- tetragonal Mg<sub>4</sub>VPd<sub>15</sub> (No. 123): r2SCAN meta-GGA density of states at the Fermi energy 0.89 per eV per atom
- orthorhombic Ag<sub>6</sub>Au<sub>5</sub>Ga (No. 71): r2SCAN meta-GGA Ga 4p PDOS per atom integrated over occupied states 2.5, mean energy of the filled gallium 4p states measured from the Fermi level -3.77 eV
- triclinic C<sub>15</sub>H<sub>15</sub>Br<sub>2</sub>Cu<sub>2</sub>N<sub>3</sub>O<sub>3</sub> (No. 2): r2SCAN+rVV10 bulk modulus K 16 GPa
- tetragonal Ca<sub>10</sub>Sn<sub>6</sub>F (No. 121): r2SCAN meta-GGA density of states at the Fermi energy 0.67 per eV per atom
- hexagonal Hf<sub>2</sub>NbZn<sub>6</sub> (No. 191): r2SCAN meta-GGA L* 76, CIE a* -1, b* value 4, CIELAB chroma C* 4
- orthorhombic Ti<sub>2</sub>IBr<sub>3</sub> (No. 31): HSE06 hybrid DFT highest Ti on-site moment magnitude within atom-centered spheres 1.61 μB
- monoclinic CsMnPaSe<sub>4</sub> (No. 11): r2SCAN+rVV10 Curie–Weiss temperature 1.9 K
- V9S8 (P1): r2SCAN meta-GGA elastic stiffness constant C<sub>24</sub> 8.1 GPa, elastic stiffness constant C<sub>25</sub> -2.5 GPa, elastic stiffness constant C<sub>26</sub> -2.0 GPa, elastic stiffness constant C<sub>34</sub> -4.7 GPa, elastic stiffness constant C<sub>35</sub> -6.1 GPa, elastic stiffness constant C<sub>36</sub> -2.5 GPa
- tetragonal LaNi<sub>2</sub>Sn<sub>2</sub> (No. 139): r2SCAN meta-GGA EFG tensor eigenvalue V<sub>zz</sub> for La -2.40 ×10²¹ V/m², asymmetry parameter η of the La EFG tensor 0.00, absolute value of the nuclear quadrupole coupling constant of lanthanum 12.0 MHz, highest nuclear quadrupole resonance frequency of lanthanum 2.56 MHz, EFG tensor eigenvalue V<sub>zz</sub> for Ni 0.16 ×10²¹ V/m², asymmetry parameter η of the Ni EFG tensor 0.00
- rhombohedral Y<sub>2</sub>Pd<sub>3</sub>Au<sub>3</sub> (No. 155): r2SCAN meta-GGA Y-4d N(E<sub>F</sub>) per eV per Y atom 0.88, Pd-4d N(E<sub>F</sub>) per eV per Pd atom 0.19, Au-5d N(E<sub>F</sub>) per eV per Au atom 0.065
- orthorhombic Sr<sub>6</sub>Au<sub>5</sub>Bi (No. 65): r2SCAN meta-GGA total DOS at the Fermi energy calculated with SOC 0.50 per eV per atom
- monoclinic C<sub>12</sub>H<sub>13</sub>Cl<sub>3</sub>O (No. 4): r2SCAN+rVV10 mean Bader effective charge Q<sub>B</sub> of C 0.10 e, mean Bader effective charge Q<sub>B</sub> of H 0.06 e, mean Bader effective charge Q<sub>B</sub> of O -1.18 e, mean Bader effective charge Q<sub>B</sub> of Cl -0.28 e
- monoclinic Mn<sub>2</sub>VI<sub>6</sub> (No. 12): r2SCAN+U+rVV10 m<sub>e</sub>*[010] 0.58 m0, electron effective mass m<sub>e</sub>* at 24° to [101] 2.8 m0, electron effective mass m<sub>e</sub>* at 17° to [10−1] 33 m0
- orthorhombic Y<sub>2</sub>Pt<sub>2</sub>Al (No. 71): r2SCAN meta-GGA mean atomic volume 20.8 A^3/atom
- orthorhombic Eu<sub>2</sub>AlSbO<sub>7</sub> (No. 74): r2SCAN meta-GGA energy above hull (E<sub>hull</sub>) 0.0 meV per atom, cohesive energy (E<sub>coh</sub>) 5.54 eV per atom, crystal density 7.05 g/cm³, ΔE<sub>f</sub> with SOC -2.783 eV per atom
- Mn (C2/m): r2SCAN meta-GGA elastic stiffness constant C<sub>11</sub> 151 GPa, elastic stiffness constant C<sub>12</sub> 81.2 GPa, elastic stiffness constant C<sub>13</sub> 23.1 GPa, elastic stiffness constant C<sub>22</sub> 94.6 GPa, elastic stiffness constant C<sub>23</sub> 12.7 GPa, elastic stiffness constant C<sub>33</sub> 194 GPa
- LiAlSi2O6·H2O (P1): r2SCAN meta-GGA O 2p PDOS per atom integrated over occupied states 5.2, centroid of the occupied O 2p PDOS (E<sub>VBM</sub> = 0) -2.64 eV
- orthorhombic Y<sub>3</sub>ScS<sub>4</sub> (No. 65): r2SCAN meta-GGA unscreened Drude plasma energy 6.28 eV, lowest plasmon energy 2.98 eV, transparency bandwidth above the plasmon resonance 0.00 eV, quasi-static Q<sub>LSPR</sub> (−ε<sub>1</sub>/ε<sub>2</sub>) at 633 nm 3.9, solar absorptance α<sub>s</sub> (opaque) 22 %, light transmittance τ<sub>v</sub> of a 10 nm layer 78 %
- orthorhombic Ti<sub>3</sub>PdPt<sub>2</sub>In<sub>2</sub>Al (No. 38): r2SCAN meta-GGA In 5s PDOS per atom integrated over occupied states 1.1, mean energy of the filled indium 5s states measured from the Fermi level -6.62 eV, In 5p PDOS per atom integrated over occupied states 2.5, mean energy of the filled indium 5p states measured from the Fermi level -3.39 eV, Al 3p PDOS per atom integrated over occupied states 2.4, mean energy of the filled aluminum 3p states measured from the Fermi level -3.48 eV
- rhombohedral MgNi<sub>9</sub>In<sub>2</sub> (No. 166): r2SCAN meta-GGA density of states at the Fermi energy 0.74 per eV per atom
- tetragonal LaMnNiSi<sub>2</sub> (No. 119): r2SCAN meta-GGA d ln M/d ln V 0.59, incompressibility K 108 GPa
- orthorhombic Nb<sub>2</sub>MnPt<sub>3</sub> (No. 65): r2SCAN meta-GGA Nb 4d PDOS per atom integrated over occupied states 4.3, mean energy of the filled niobium 4d states measured from the Fermi level -2.76 eV, Mn 3d PDOS per atom integrated over occupied states 5.6, mean energy of the filled manganese 3d states measured from the Fermi level -2.82 eV, Pt 5d PDOS per atom integrated over occupied states 8.9, mean energy of the filled platinum 5d states measured from the Fermi level -4.15 eV
- KCdPuTe3 (Cmcm): r2SCAN+rVV10 calculated band gap 0.42 eV
- rhombohedral Ta<sub>7</sub>Fe<sub>6</sub> (No. 166): r2SCAN meta-GGA density of states at the Fermi energy 0.72 per eV per atom
- Th2OsI2 (R-3m): r2SCAN+rVV10 L* 66, CIE a* -1, b* value -4, CIELAB chroma C* 4
- Sc6SbP2S3 (C2/m): r2SCAN meta-GGA C<sub>abs</sub>/V of a small sphere in water (400–700 nm) 15 μm²/μm³, C<sub>abs</sub>/V of a small sphere in water (700–1350 nm) 16 μm²/μm³
- anapaite (Ca<sub>2</sub>Fe(PO<sub>4</sub>)<sub>2</sub>·4H<sub>2</sub>O): r2SCAN+U local magnetic moment on Fe 3.44 μB
- tetragonal MoFe<sub>2</sub>Ni<sub>9</sub> (No. 123): r2SCAN meta-GGA worst-axis ρ<sub>0λ</sub> 29.5 ×10⁻¹⁶ Ω m², spin polarization P of the electric current 32 %
- hexagonal MnPd<sub>5</sub> (No. 189): r2SCAN meta-GGA mean atomic volume 15.0 A^3/atom
- CoPt12Zn3 (P4/mmm): r2SCAN meta-GGA Co spin moment magnitude (with SOC) 2.33 μB
- tetragonal MnNi<sub>9</sub>Sb<sub>2</sub> (No. 123): r2SCAN meta-GGA density of states at the Fermi energy 0.49 per eV per atom
- CuNiSbS3 (P212121): HSE06 hybrid DFT calculated smallest direct gap 1.42 eV, calculated band-gap energy (incl. SOC) 1.40 eV, calculated minimum vertical band gap in the presence of SOC 1.40 eV